Calculated properties

Calculations on CaWSe<sub>4</sub> (#88) with DFT-PBEsol yield a bulk modulus B of 41 GPa. With PET-OMat-S (machine-learned potential), we obtain for Ru<sub>2</sub>Hf<sub>2</sub>C<sub>3</sub> (#12) a bulk modulus B of 199 GPa. Calculations on Ti<sub>2</sub>CoAg (#139) with DFT-r2SCAN (remark: doubtful) yield a bulk modulus B of 116 GPa. Calculations on SrSn<sub>2</sub>Te<sub>3</sub> (#71) with DFT (LDA) yield a bulk modulus B of 48 GPa. Calculations on AgRbK<sub>2</sub>Cl<sub>4</sub> (#10) with DFT-PBEsol yield a bulk modulus B of 14 GPa. Calculations on NaAuTe (P63/mmc) with DFT-PBEsol yield a bulk modulus B of 36 GPa. With PET-MAD-S 1.6 (machine-learned potential), we obtain for HfTiAsP (#186) a bulk modulus B of 127 GPa. With BLYP+D3, we obtain for Se<sub>2</sub>Te (#5) a bulk modulus B of 17 GPa. Calculations on SbAs<sub>7</sub>O<sub>12</sub> (#1) with SevenNet-0+D3(BJ) (machine-learned potential) yield a bulk modulus B of 17 GPa. With r2SCAN+D3(BJ), we obtain for VW<sub>3</sub>Se<sub>7</sub>Te (#156) a bulk modulus B of 49 GPa. Calculations on LaLu<sub>2</sub>O<sub>4</sub> (#63) with DFT-PBEsol yield a bulk modulus B of 158 GPa. With PET-MAD-S 1.6 (machine-learned potential), we obtain for TeO3 (R-3c) a bulk modulus B of 113 GPa.